DFT results

B-Ta2O5, Ar_i defect, chemical potentials referenced to the elemental phases by rev-vdW-DF2 with HSE06 band edges (remark: a lower state may be missing; not checked against measurements) -> formation energy with Fermi level in mid gap 4.68 eV, most stable charge with Fermi level in mid gap 0.00 e
Ag (Fm-3m), substitutional In-Pt pair (both on Ag sites), supercell of 108 sites, pair distance 2.78 Å, ideal sites 2.90 Å apart, 4 shared host neighbours by r2SCAN meta-GGA (remark: this method missed its lab check on indium's pairs in Cu and Ag) -> binding energy (positive if they attract) 0.124 eV
one F atom replacing one O atom in a-InGaZnO4, oxygen position formerly bound to gallium (1.84 Å), zinc (1.96 Å) and indium (2.19 Å) by HISS (remark: a learned potential made the glass; not checked against measurements; one site in one model) -> reaction energy of filling the O vacancy (negative if favourable) (from ½F2, charge 0 when empty and +1 when filled, Fermi level at the conduction band minimum) -5.00 eV, reaction energy of filling the O vacancy (negative if favourable) (from ½F2, charge +2 when empty and +1 when filled, Fermi level at the conduction band minimum) -4.79 eV
HfF4(100) with a single extra HfF4 formula unit, reaction Hf(hfac)3* + F* + Hhfac(g) → Hf(hfac)4* + HF(g) at the added Hf atom (originally bonded to 6 F), lateral cell area of 1.52 nm² by r2SCAN+rVV10 (remark: not checked against measurements; a state may be metastable; crowded by its periodic images) -> reaction energy of the ligand's uptake 0.20 eV
polar orthorhombic (Pca21) ZrO2 with Ca on 3.12% of the cation sites and compensating vacancies on 1.56% of the O sites, (001) film at +3% biaxial strain, one quasi-random Zr31CaO63 cell by DFT (PBEsol) (remark: not checked against measurements) -> mean static permittivity (at fixed strain) 31.0, static permittivity normal to the film (at fixed strain) 32.7, mean optical permittivity 5.41, static permittivity along the long axis a (at fixed strain) 24.1, static permittivity along b (at fixed strain) 36.4, static permittivity along the polar axis c (at fixed strain) 32.7
gaseous IF7, name: iodine heptafluoride by ωB97X-D3(BJ) -> shortest I-F distance (center to ligand) 1.811 Å, longest I-F distance (center to ligand) 1.870 Å, smallest F-I-F angle 72 degrees, largest F-I-F angle 180 degrees
Ge(GeH3)2F-H + HO2⁻ reaction (aqueous Ge–H oxidation, Ge cluster model), 3 additional explicit water molecules, 1 M etchant, stepwise oxidation by ωB97M-V/SMD//B3LYP-D4 (remark: this method missed its lab check; no saddle was found, so a constrained structure stands in for it) -> electronic energy of the first transition state relative to the separated reactants (Ge-O forms) -35.1 kJ/mol
gas-phase reaction Zn(NH2)(NMe2) → Zn(NMe2) + NH2 by r2SCAN-D4//PBE0-D3(BJ) (remark: not checked against measurements) -> bond dissociation enthalpy at 298 K 333.1 kJ/mol